Within HSE06, C on Si's site next to Hf on Si's site in alpha-quartz SiO2 (space group P3221) (in its lowest form at each charge) (remark: not checked against measurements) is found to have a relaxation volume (charge +1, Fermi level at the valence band top) of 15.6 Å³ and a relaxation volume (charge +1, Fermi level at the conduction band bottom) of 32.5 Å³.
Within HSEsol, Sc on Hf's site next to interstitial H in monoclinic HfO2 (space group P21/c) (in its lowest form at each charge) (remark: not checked against measurements) is found to have a relaxation volume (charge 0) of -0.1 Å³, a slope of the formation energy with tensile biaxial strain in the (001) plane (charge 0) of -33 meV/% and a slope of the formation energy with tensile strain under uniaxial stress along [100] (charge 0) of -19 meV/%.